{"formula": "cubic MgZn3Se4", "sg": "P-43m", "case": "Al(Mg), atomically ordered alloy", "xc": "DD-RSH-CAM + a hydrogenic model with r2SCAN's band mass", "remark": "this method missed its lab check", "(+/0) donor level above the valence band [eV]": 3.34, "(+/0) donor level below the conduction band [eV]": 0.03}
{"formula": "β-Si3N4", "case": "C(N)-C(Si), ground-state structure at each charge state q", "xc": "DD-r2SCAN", "remark": "not checked against measurements", "(-/3-) transition level above the valence band [eV]": 5.35, "pressure derivative of the (-1/-3) level position above the valence-band maximum [meV/GPa]": 20, "pressure coefficient of the (-1/-3) transition level relative to the conduction band, as depth below the CBM [meV/GPa]": -6}
{"formula": "GaAs", "case": "As(Ga)-Be(Ga), ground-state structure at each charge state q", "xc": "HSE06 hybrid DFT", "(0/-) acceptor level above the valence band [eV]": 1.06, "pressure derivative of the (0/-1) level position above the valence-band maximum [meV/GPa]": 23, "pressure coefficient of the (0/-1) transition level relative to the conduction band, as depth below the CBM [meV/GPa]": 95}
{"formula": "zinc-blende InP", "sg": "F-43m", "case": "interstitial In, in its lowest form at each charge", "xc": "HSE06 hybrid DFT", "(2+/+) double donor level above the valence band [eV]": 0.83, "pressure derivative of the (+2/+1) level position above the valence-band maximum [meV/GPa]": 1, "pressure coefficient of the (+2/+1) transition level relative to the conduction band, as depth below the CBM [meV/GPa]": 88}
{"formula": "cubic In3AlAs4", "sg": "P-43m", "case": "Mn(Al), atomically ordered alloy", "xc": "r2SCAN+rVV10 with HSE06 band edges", "remark": "not converged with the cell's size; spin-orbit coupling matters here, and is left out; less sure for a partly filled d or f shell; this method missed its lab check", "(0/-) acceptor level above the valence band [eV]": 0.20, "(0/-) acceptor level below the conduction band [eV]": 0.84}
{"formula": "low quartz (SiO2)", "case": "C(Si)-S(O), ground-state structure at each charge state q", "xc": "HSE06 hybrid DFT", "remark": "its two charges lie on unlike sites or axes; not checked against measurements", "(+/0) donor level above the valence band [eV]": 2.07, "pressure derivative of the (+1/0) level position above the valence-band maximum [meV/GPa]": -48, "pressure coefficient of the (+1/0) transition level relative to the conduction band, as depth below the CBM [meV/GPa]": 153}
{"formula": "Si", "case": "Ir(Si), spin state with total moment 1 μB for defect charge 0 and 0 μB for defect charge -1", "observed": "Si (Fd-3m): defect level below the conduction band = 0.24 eV (for Ir, acceptor, substitutional, DLTS)", "xc": "r2SCAN meta-GGA", "remark": "one charge would lose its carrier to a band; this method missed its lab check", "(0/-) acceptor level above the valence band [eV]": 0.78, "(0/-) acceptor level below the conduction band [eV]": 0.00}
{"formula": "2H-MoSe2", "sg": "P63/mmc", "case": "Be(Mo)", "xc": "r2SCAN+rVV10 with HSE06 band edges", "(0/-) acceptor level above the valence band [eV]": 0.28, "(0/-) acceptor level below the conduction band [eV]": 1.11, "(-/2-) double acceptor level above the valence band [eV]": 1.02, "(-/2-) double acceptor level below the conduction band [eV]": 0.37}